| Crystal | Case | Method | Remark | ¹⁷O quadrupolar coupling constant C_Q [MHz] |
|---|---|---|---|---|
| amorphous InGaZnO4 | O atom (bonded to 2 In and 1 Ga; 3.72 Å from the defect) at an O vacancy holding one H (charge +1; as H on metal; the missing O was bonded to 1 In, 1 Ga and 2 Zn; nearest metals Ga at 1.9 Å, In at 2.3 Å, Zn at 2.6 Å, Zn at 3.1 Å and In at 3.6 Å) | LAK on r2SCAN geometries | such values missed their lab check; a learned potential made the glass; includes a lasting rearrangement of the glass | 5.02 |